{"compound": "Ti-Nb-Co-Cu compound TiNb3Co7Cu", "space_group": "R3m, #160", "method": "r2SCAN", "E_form [eV/atom]": -0.02}
{"compound": "scandium indium telluride Sc2InTe", "space_group": "R3m, #160", "method": "r2SCAN+rVV10", "remark": "doubtful: it includes the strain energy of another functional's geometry", "E_form [eV/atom]": -0.76}
{"compound": "Ag-Co-Cu-Al compound AgCo2Cu2Al5", "space_group": "C2/m, #12", "method": "TM", "remark": "doubtful: it includes the strain energy of another functional's geometry", "E_form [eV/atom]": -0.23}
{"compound": "SnAg2SbBi2", "space_group": "Cm", "method": "PBEsol", "E_form [eV/atom]": 0.05}
{"compound": "Zr-Ir-Pd-Al compound Zr3Ir2PdAl3", "space_group": "P-62m, #189", "method": "PET-OMat-S (machine-learned potential)", "E_form [eV/atom]": -0.89}
{"compound": "InAl3PBi3", "space_group": "Pmm2, #25", "method": "r2SCAN", "E_form [eV/atom]": -0.12}
{"compound": "Fe2TlSe2", "space_group": "I4/mmm", "method": "PET-OMat-S (machine-learned potential)", "E_form [eV/atom]": -0.21}
{"compound": "ordered Ti5Zn4In0.5Ga0.5", "space_group": "I4/mmm, #139", "method": "PBEsol", "E_form [eV/atom]": -0.24}
{"compound": "NiCoCr6Nb2Ta2", "space_group": "P2/m, #10", "method": "MACE-MPA-0 (machine-learned potential)", "E_form [eV/atom]": -0.11}
{"compound": "SnCdAg2SSe3", "space_group": "Amm2, #38", "method": "WC", "remark": "doubtful: it includes the strain energy of another functional's geometry", "E_form [eV/atom]": -0.23}
{"compound": "calcium bismuth tantalum oxide Ca2BiTaO6", "space_group": "Fm-3m, #225", "method": "MACE-MPA-0 (machine-learned potential)", "E_form [eV/atom]": -2.42}
{"compound": "ordered Hf0.75Ti0.25Fe2", "space_group": "R3m, #160", "method": "r2SCAN", "remark": "doubtful", "E_form [eV/atom]": -0.25}
{"compound": "Ba-Ni-Cu compound BaNiCu2", "space_group": "R3m, #160", "method": "LAK", "remark": "doubtful: it includes the strain energy of another functional's geometry", "E_form [eV/atom]": 0.04}
{"compound": "scandium tungsten nitride ScWN3", "space_group": "Pmc2_1, #26", "method": "PET-MAD-S 1.6 (machine-learned potential)", "E_form [eV/atom]": -1.09}
{"compound": "cesium lutetium telluride CsLuTe2", "space_group": "P6_3/mmc, #194", "method": "LDA", "E_form [eV/atom]": -1.34}
{"compound": "Ti-Pd-Pt-In compound Ti3Pd2PtIn3", "space_group": "P-62m, #189", "method": "LDA", "remark": "doubtful: it includes the strain energy of another functional's geometry", "E_form [eV/atom]": -0.49}
{"compound": "Hg5S3SeTe", "space_group": "R3m", "method": "r2SCAN", "E_form [eV/atom]": -0.05}
{"compound": "C2H6Zn", "space_group": "P21/c", "method": "r2SCAN+D3(BJ)-ATM+SOC", "E_form [eV/atom]": -0.08}
{"compound": "ReSnS2Se2", "space_group": "C2/m, #12", "method": "HSE06", "remark": "doubtful: it includes the strain energy of another functional's geometry", "E_form [eV/atom]": -0.29}
{"compound": "PbHgSe2", "space_group": "C2/m", "method": "r2SCAN-L", "remark": "doubtful: it includes the strain energy of another functional's geometry", "E_form [eV/atom]": -0.36}
{"compound": "ZnMn2CrO6", "space_group": "R3", "method": "r2SCAN", "remark": "doubtful: it includes the strain energy of another functional's geometry", "E_form [eV/atom]": -2.00}
{"compound": "ordered Ba2CN2BrI0.5Cl0.5", "space_group": "P1, #1", "method": "MACE-MPA-0 (machine-learned potential)", "E_form [eV/atom]": -1.53}
{"compound": "magnesium mercury platinum silicide MgHgPt3Si", "space_group": "R3m, #160", "method": "PBEsol", "E_form [eV/atom]": -0.58}
{"compound": "Hf5Al4", "space_group": "P63/mcm", "method": "r2SCAN+SOC", "E_form [eV/atom]": -0.37}